Computed values

the reaction MoCp(CO)2(NO)* + H* → Mo(CO)2(NO)* + CpH* on Mo(321) precovered with 10.8 H per nm² (1.67 nm² cell) was studied in harmonic transition-state theory on r²SCAN+rVV10//rev-vdW-DF2 (remark: the same calculation in rev-vdW-DF2 missed its lab check on clean surfaces' barriers; an adsorbed state may be short-lived; the layer rearranges into a higher form than its reference, and a lower one may exist; only an estimate, as no saddle converged; may be too fast, as any rise to the separated fragments isn't counted; further bonds break past the saddle), where its log10 of the forward rate constant in s⁻¹ at 200 °C, per site at unit coverages equals -14.6, its log10 of the forward rate constant in s⁻¹ at 300 °C, per site at unit coverages equals -9.5 and its log10 of the forward rate constant in s⁻¹ at 400 °C, per site at unit coverages equals -5.8.
Within DD-PBE0 on HSE06 geometries, a substitutional zinc impurity at the zirconium site in monoclinic ZrO<sub>2</sub> (#14) (charge -1, spin 1/2, about C1 symmetry, nucleus: Zr with 7 O at 2.02 to 2.33 Å, 4.67 Å from the atom with the most spin) (remark: this charge is never the stable one; the isotropic part lacks core polarization) is found to have an anisotropic component (A∥ − A<sub>iso</sub>)/2 of the ⁹¹Zr hyperfine tensor of -1.24 MHz.
A complex of a vacant boron site and hydrogen in an interstitial position in zincblende BN (charge 0, spin 1, about C3v symmetry, nucleus: B with 4 N at 1.56 Å, 2.89 Å from the atom with the most spin, mean of 3 alike) was studied in HSE06 (remark: in a test radical the isotropic part was over 25% off the all-electron value), where its ¹¹B isotropic HFCC equals -1.15 MHz and its axial part b of the boron-11 hyperfine tensor (where A∥ = a + 2b) equals 0.37 MHz.
Within optB88-vdW//rev-vdW-DF2, adsorbed TaCl<sub>5</sub> reacting with adsorbed Si to give adsorbed TaCl<sub>4</sub> plus adsorbed SiCl on the Si-terminated (10-12) surface of TaSi<sub>2</sub> precovered with 11.8 Si per nm² (1.53 nm² cell) (remark: the same calculation in rev-vdW-DF2 missed its lab check on clean surfaces' barriers; a ligand has nearly left the adsorbed molecule; the surface itself rearranges) is found to have an activation energy relative to the separately adsorbed reactants of 0.67 eV.
A substitutional cobalt impurity at the aluminum site in AlN (charge +1, 5 unpaired electrons, no free-carrier scattering, averaged over directions) was studied in r²SCAN + T-matrix and Boltzmann transport (remark: this method missed its lab check on dopants that give free carriers; the defect's scattering is probably a little low; leaves out scattering by the defect's spin or reorientation), where its defect concentration at which κ<sub>latt</sub>(300 K) is 10% below its defect-free value equals 8.5e+18 cm^-3 and its defect concentration at which κ<sub>latt</sub>(300 K) is 50% below its defect-free value equals 1.3e+20 cm^-3.
Within r2SCAN, Au on W's site in WO3 (P21/c) is found to have a closest gold–oxygen distance, charge state 0 of 1.92 Å, a distance of the Au atom from the lattice site, charge 0 of 0.74 Å, a closest gold–oxygen distance, charge state -1 of 1.96 Å, a distance of the Au atom from the lattice site, charge -1 of 0.19 Å, a closest gold–oxygen distance, charge state -3 of 1.96 Å and a distance of the Au atom from the lattice site, charge -3 of 0.32 Å.
Within TASK on r²SCAN geometries, MgZnO<sub>2</sub>(Pmc21):Sn_Zn 12.5%, 2.6×10²¹ cm⁻³ (ordered alloy, periodic array of neutral dopants, at the undoped r2SCAN lattice, no spin-orbit coupling) (remark: not checked against measurements; the host is distorted throughout the cell; the conduction band edge is ill-defined) is found to have a doping-induced shift of the lowest level of the split conduction band edge of -2.567 eV, a lowest-sublevel spectral weight of the split conduction band minimum (CBM) of 33 %, an energy of the second-lowest split conduction-band-edge level in the doped crystal relative to the undoped edge of 0.925 eV and a CB-edge spectral weight in the 2nd-lowest split level of 59 %.
Within r²SCAN on HSE06 geometries, Sn on Hf's site next to interstitial Li in monoclinic HfO2 (P21/c) (charge 0, spin 1/2, about C1 symmetry, nucleus: O with 3 Hf at 2.15 to 2.23 Å and 1 Sn at 2.17 Å, 2.17 Å from the atom with the most spin) (remark: this charge is never the stable one) is found to have a quadrupolar coupling constant χ of oxygen-17 of -1.41 MHz and a net unpaired spin inside the atomic Voronoi polyhedron of 0.070 electrons.
Within harmonic transition-state theory on RPBE//rev-vdW-DF2, the reaction Ni(tmeda)Cl2* → NiCl2* + tmeda* on Al/Ni-terminated NiAl(110) precovered with 5.5 C2H5 per nm² (1.64 nm² cell, tmeda: tetramethylethylenediamine) (remark: the layer has a lower arrangement that the search missed; the search may have missed a lower arrangement of the layer; any barrier to entering the layer is left out; DFT didn't follow the whole path; may be too fast, as any rise to the separated fragments isn't counted; may be bound too weakly, as this method favours another spin) is found to have a log10 of the reactive uptake coefficient at 300 °C, excluding site blocking by the layer of -21.7.
A complex of a substitutional carbon impurity at the oxygen site and lithium in an interstitial position in alpha-quartz SiO<sub>2</sub> (#154) (net spin 1 μB at charge +2 and 2 μB at charge +1, in a metastable form at charge +2) was studied in DD-r²SCAN (remark: one charge is never the lowest (negative U); it has rearranged away from the named sites; the pair isn't bound at some charges; one vibration describes it poorly; such barriers missed their lab check, and real ones can be far lower), where its E<sub>b</sub>,p (classical, CC diagram, q = +1 before capture) equals 0.10 eV and its ΔE<sub>b</sub> for h⁺ capture (Marcus), initial charge state +1 equals 0.10 eV.
Cl at the Σ5 (001) twist grain boundary in fcc Ir (substituting for Ir, 1.35 solute atoms per nm²) was studied in LAK + Landauer transport (remark: the same calculation in r2SCAN missed its lab check on pure metals' clean boundaries; may not be converged), where its impurity-induced excess boundary resistance (resistance × area) equals 0.070 fΩ m², its resistance-area product equals 0.693 fΩ m², its electron reflection coefficient R (mean) equals 58.0 % and its Landauer conductance per unit area equals 0.8367 ×10¹⁵ S/m².
Within ωB97X-D3(BJ), the reactant complex of the gas-phase oxidative addition Ir(hfac)(CO) + CH3OH → IrH(CH3O)(hfac)(CO) (singlet; hfac: hexafluoroacetylacetonate) is found to have a S<sub>rel</sub> (298 K, 1 bar, separated reactants as zero) of -166.9 J/(mol K) and a net charge of the first reactant fragment from Hirshfeld population analysis of -0.27 e.